Calculated properties

## slab model of the orthorhombic Pca21 ZrO$_2$ (101) surface (free-standing, 8 cation layers), polar along c, added Cl⁻/H⁺ ion pairs at 1 per 37 Å² cell, anion on the positive face and cation on the negative
HSE06 on r2SCAN+rVV10 geometries results
remark: not checked against measurements; the bare film is only metastable; sensitive to the arrangement of H
change in ionization potential relative to the bare film (from the bulk VBM, averaged over both surfaces): -0.09 eV

## amorphous indium gallium oxide with an atomic In:Ga ratio of 3:1, O atom (bonded to 3 In; 2.44 Å from the defect) at an O vacancy holding two H (charge 0; as two H on metals; the missing O was bonded to 3 In and 1 Ga; nearest metals Ga at 2.1 Å, In at 2.2 Å, In at 2.2 Å, In at 2.3 Å and In at 3.6 Å)
HSE06 on r2SCAN geometries results
remark: such values missed their lab check; a learned potential made the glass
¹⁷O NMR quadrupolar coupling parameter C_Q: 3.73 MHz

## one germanium atom incorporated on the nickel sublattice of NiSi at 5.0 Å below the Ni/Si-terminated (010) face, indices refer to a cell with b < a < c
rev-vdW-DF2 results
remark: this method missed its lab check on pure metals
substitution energy of Ge for Ni relative to solid Ge and ferromagnetic bulk Ni: 3.14 eV

## perovskite (CaTiO$_3$)_8 cell with Bi occupying 1 and Li occupying 1 of the Ca positions, lowest-energy ordering sampled, stress-free Pm structure, pseudocubic axes labeled so that a ≤ b ≤ c
PBEsol results
remark: not checked against measurements
lattice parameter along the a axis: 3.795 Å
b-axis lattice constant: 3.800 Å
unit cell parameter c: 3.839 Å
unit-cell volume per formula unit (V/Z): 55.34 Å^3